Simulation summary

DFT-HSE06 run on CdNpO4 (space group C2/m, monoclinic) finished: calculated smallest direct gap = 2.67 eV, calculated band-gap energy (incl. SOC) = 2.36 eV
vdW-DF3-opt2 run on ZnAl5 (space group P-3m1, trigonal) finished: density ρ = 3.44 g/cm³, formation energy ΔEcp relative to the most competing phases = 3 meV/atom, electronic density of states at the Fermi level N(EF) = 0.35 per eV per atom
DFT-r2SCAN run on Pr3GaSe2 (space group C2/m) finished: bulk elastic modulus = 64 GPa
DFT-r2SCAN run on V3Rh5 (space group Amm2) finished: calculated band gap = 0.00 eV
DFT-HSE06 run on CaTbRuH6 (space group F-43m) finished: density ρ = 5.62 g/cm³, formation energy ΔEcp relative to the most competing phases = 47 meV/atom
the Boltzmann equation for a metal (on r²SCAN's electron-phonon coupling, with PBEsol's spin-orbit correction) run on Ta5Sb4 (space group I4/m, tetragonal) finished: electron λ_mfp (300 K, r2SCAN, any SOC correction applied) = 5.4 nm, phonon-limited electrical resistivity at 300 K = 62.83 μΩ cm, electrical resistivity of a square nanowire 8 nm wide at 300 K (r2SCAN, with any SOC correction) = 73.3 μΩ cm, Drude momentum relaxation time of electrons at 300 K in r2SCAN, with any spin-orbit coupling correction included = 13.2 fs, resistivity anisotropy ρ_max/ρ_min (r2SCAN, with any spin-orbit correction) = 1.57, phonon-limited resistivity at 300 K along the most conductive direction (r2SCAN, with any spin-orbit correction) = 47.65 μΩ cm
DFT-r2SCAN run on InAlO3 (space group R-3, rhombohedral) finished: bulk elastic modulus = 210 GPa
DFT-r2SCAN run on MnV2O5 (space group Cmcm), (110) surface finished: E_surf = 0.84 J/m^2
r²SCAN+rVV10 run on K3Ag2 (space group C2/c) finished: density ρ = 3.02 g/cm³, formation energy ΔEcp relative to the most competing phases = 109 meV/atom, cohesive energy (E_coh) = 1.71 eV/atom, electronic density of states at the Fermi level N(EF) = 0.36 per eV per atom
phonons at Γ and the response to a field (r²SCAN) run on SrIn2P2 (space group P63/mmc, hexagonal) finished: static dielectric constant used in AMSET = 16.1, effective phonon energy for polar optical scattering = 36 meV
r²SCAN+rVV10 run on Pd3AgBi (space group Cm, monoclinic) finished: density ρ = 12.37 g/cm³, formation energy ΔEcp relative to the most competing phases = 42 meV/atom, cohesive energy (E_coh) = 3.98 eV/atom, electronic density of states at the Fermi level N(EF) = 0.40 per eV per atom
DFT-r2SCAN run on Na2HgF6 (space group Pnnm, orthorhombic), (101) slab finished: E_surf = 0.15 J/m^2